Calculations on an In atom (with a share of the trapped electrons; neighbours O at 2.16, 2.17, 2.19 and 2.23 Å; nearest metal In at 2.81 Å; 1.52 Å from the defect) at an O vacancy (charge 0; the missing O was bonded to 3 In and 1 Zn; nearest metals In at 1.5 Å, In at 2.0 Å, In at 2.4 Å, Zn at 2.5 Å and Zn at 3.1 Å) in amorphous-phase InGaZnO4 with HSE06 ΔSCF on r2SCAN geometries (remark: not checked against measurements; a learned potential made the glass) yield an In 3d core-level shift (CLS) from the mean In binding energy in the pristine film of -0.07 eV. With r2SCAN+rVV10, we obtain for cation-anion co-doped bulk Al0.75Sc0.25N in the graphite-like hexagonal phase (sheets held planar, Zn replacing 8.33% of cations and O replacing 8.33% of anions) (zero external stress, random alloy modelled by one Al32Sc12Zn4N44O4 SQS) a mean Bader net atomic charge on aluminum of 2.52 e, a mean Bader net atomic charge on zinc of 1.17 e, a mean Bader net atomic charge on scandium of 1.89 e, a mean Bader net atomic charge on nitrogen of -2.31 e and a mean Bader net atomic charge on oxygen of -1.56 e. With HSE06-D3//r2SCAN+rVV10, we obtain for W(NtBu)2(NMe2)2 adsorbed on hydroxylated hexagonal La2O3(0001), with 10.0 OH per nm² (molecular adsorption, coverage 0.83 nm⁻²) (remark: not checked against measurements; one of several forms of this termination; the surface is metastable, as it has a lower form; a bond of the surface opens) an adsorbate binding energy Eb (more negative = stronger binding) of -1.75 eV. Calculations on a C atom (bonded to 2 H, N and C) of intact adsorbed BuNH2 on Mo(110), with half a layer of O in threefold hollows (2×1) (coverage 0.89 per nm²) with RPBE ΔSCF on r2SCAN+rVV10 geometries (remark: not checked against measurements) yield a core-level C 1s binding-energy shift (relative to C bonded to 2 H, N and C in gaseous BuNH2, after adding the adsorbate-free surface's work function) of -0.40 eV. Calculations on F impurity at the coincidence interface of (111)-oriented Cu and (0001)-oriented Ru (Γ = 1/0.72 atoms/nm², 13:12 interface supercell, twisted by 16.1°, Ru lattice strained -2.7% and -2.7%) with RPBE (remark: the same calculation in r2SCAN missed its lab check; an idealized interface, with no sites tried inside the Ru; the conductor would break within itself first) yield a change in ideal work of separation per segregant atom, Rice-Wang thermodynamic model, segregant on the Cu fracture surface (negative if embrittling) of -1.81 eV. With harmonic transition-state theory on optB88-vdW//rev-vdW-DF2, we obtain for the decomposition step of surface-bound cyclic C(CHCH2)CHCHCHCH to cyclic C(CHCH)CHCHCHCH plus adsorbed H on Ir(111) (remark: the same calculation in rev-vdW-DF2 missed its lab check on barriers) a 200 °C forward rate constant, log10(k/s⁻¹) of 5.6, a 300 °C forward rate constant, log10(k/s⁻¹) of 7.0, a 400 °C forward rate constant, log10(k/s⁻¹) of 7.9 and a log10 of the reverse rate constant in s⁻¹ at 300 °C, per site at unit coverages of 7.0. Calculations on formation of the Cl⁺ fragment ion from gaseous MoCl2(CO)⁺ by neutral loss of MoCl(CO) with ωB97M-V//ωB97X-D3(BJ) (remark: not checked against measurements) yield a D(0 K) of 8.40 eV. With r2SCAN+rVV10, we obtain for the band of the bend of OH bonded to two Hf (mixed with the Hf-O stretch of OH bonded to two Hf; the 4th highest in wavenumber of 5 such; one mode per cell) at the reacting site before the step O-H* + O-HfCl3* → (O)2HfCl2* + HCl (earlier: HfCl4 binds at O-H and loses Cl as HCl) on hydroxylated (-111) surface of monoclinic HfO2 with 2.3 terminal OH/nm² and 2.3 bridging OH/nm² (1.3 nm² per periodic cell) (remark: such values missed their lab check in r2SCAN+rVV10; less sure, as it couples to atoms that were held) a harmonic vibrational frequency of 605 1/cm. With transition-state theory on HSE06-D3(BJ)//r2SCAN+rVV10, we obtain for the reaction C2H4(g) → C2H4* (addition to dangling bonds; one C atom bonds to each site) at the two atoms of one dimer (bare Si and bare Si) on otherwise H-covered Si(001)-2×1 (2.36 nm² cell) (remark: r2SCAN+rVV10 missed its lab check on barriers) a common logarithm of the barrier-crossing frequency per free site, in s⁻¹, from the gas at 1 Torr and 800 °C of 4.4, a common logarithm of the barrier-crossing frequency per free site, in s⁻¹, from the gas at 1 Torr and 1000 °C of 4.1, a log₁₀ of the first-order rate constant for reaction from the adsorbed state, in s⁻¹, at 400 °C of 11.6, a log₁₀ of the first-order rate constant for reaction from the adsorbed state, in s⁻¹, at 600 °C of 11.8, a log₁₀ of the first-order rate constant for reaction from the adsorbed state, in s⁻¹, at 800 °C of 11.9 and a log₁₀ of the first-order rate constant for reaction from the adsorbed state, in s⁻¹, at 1000 °C of 12.0. Calculations on intermetallic BaAg5 in P6/mmm (after r2SCAN structural relaxation) with HSE06 hybrid DFT yield a ballistic-limit conductance per cross-sectional area, current crossing the (0001) plane of 0.687 ×10¹⁵ S/m², a ballistic-limit conductance per cross-sectional area, current crossing the (10-10) plane of 0.389 ×10¹⁵ S/m², a ballistic-limit conductance per cross-sectional area, current crossing the (11-20) plane of 0.411 ×10¹⁵ S/m² and a ballistic-limit conductance per cross-sectional area, current crossing the (10-11) plane of 0.596 ×10¹⁵ S/m². With r2SCAN+rVV10, we obtain for the reaction HfCl4 → HfCl3* + Cl* at a full inhibitor layer of 1,3-diisopropylimidazol-2-ylidene (bound by IiPr → C9H15N2* + ½ H2; 1.3 per nm²) on pristine W(110) (in-plane cell area 1.48 nm²) (remark: not checked against measurements) a transition-state energy relative to the separated reactants of -2.34 eV, an activation energy from the adsorbed state of 0.03 eV, a transition-state destabilization by the inhibitor (positive if raised), inhibited minus uninhibited surface at their respective best sites of 0.68 eV and an adsorbed-product state energy with respect to the isolated reactants of -2.60 eV. Calculations on the reaction hfac* + HCOOH* → Hhfac* + HCOO* on Ru(0001) (Hhfac: hexafluoroacetylacetone (enol), hfac: hexafluoroacetylacetonate) with harmonic transition-state theory on optB88-vdW//rev-vdW-DF2 (remark: the same calculation in rev-vdW-DF2 missed its lab check on barriers; a lower minimum lies just before the saddle) yield a 200 °C forward rate constant per site at unit coverages, log10(k/s⁻¹) of 12.4, a 300 °C forward rate constant per site at unit coverages, log10(k/s⁻¹) of 12.4 and a 400 °C forward rate constant per site at unit coverages, log10(k/s⁻¹) of 12.4.